Simulation summary

Ti6CN5 (P-1) was studied in DFT (r2SCAN), where its electronic density of states near the Fermi level (within about 0.4 eV) equals 0.381 states/eV per atom.
Copper on the zinc site (site 1 of 5) in MgZn5O6 (Cm) (1 in 15) was studied in DFT (PBE), where its calculated gap between the highest occupied and lowest unoccupied levels equals 0.000 eV.
a (100)-oriented NiPtGeSi surface (Pmn21) (3.6 Å film) was studied in DFT (PBE) (remark: doubtful: it includes the strain energy of another functional's geometry), where its surface energy γ equals 1.06 J/m².
Within DFT (r2SCAN), CsRbBi2F8 (P2/m) is found to have a highest zone-center phonon frequency of the computed cell of 429.9 1/cm.
A neutral Ga vacancy in alpha-Ga2O3 (R-3c) (40-atom cell, Ga-rich) was studied in DFT (PBEsol), where its E_form equals 9.28 eV.
Within SevenNet-l3i5+D3(BJ) (machine-learned potential), AlGaMgS4 (R3m) is found to have an average volume per atom of 20.0 Å^3/atom.
SnGeBiSb3Te8 (Pm) was studied in DFT (LDA) (remark: doubtful: it includes the strain energy of another functional's geometry), where its enthalpy of formation equals 0.00 eV/atom.
Within PW91, HfTlAlBi2 (P-4m2) is found to have an electronic density of states near the Fermi level (within about 0.4 eV) of 0.634 states/eV per atom.